At the r2SCAN level, Ti3C2P (P63/mmc, #194) shows an electrons per atom (filled shells, Ti 3d) of 2.8, a band centre from the Fermi level (filled shells, Ti 3d) of -2.99 eV, an electrons per atom (filled shells, C 2p) of 3.4, a band centre from the Fermi level (filled shells, C 2p) of -3.27 eV, an electrons per atom (filled shells, P 3p) of 3.8 and a band centre from the Fermi level (filled shells, P 3p) of -3.47 eV.
According to r2SCAN, silver antimony disulfide (AgSbS2) (Pnma, #62) has a shear modulus of 13.5 GPa, a Young's modulus of 36.3 GPa, a Poisson ratio of 0.34, a density of 5.10 g/cm³, a hydrostatic bulk modulus of 36.9 GPa and a universal anisotropy index of 0.82. Experimentally, AgSbS2 (miargyrite, C2/c) has a density of 5.25 g/cm³.
At the r2SCAN+U+rVV10 level, rubidium indium vanadium bromide (RbInVBr6) (P-31c, #163) shows a volume of 34.2 Å³/atom.
At the r2SCAN level, intermetallic Ca4Ga2Al (R-3m, #166) shows a wavelength (dip in reflectance) of 650 nm and a reflectance (dip in reflectance) of 57 %.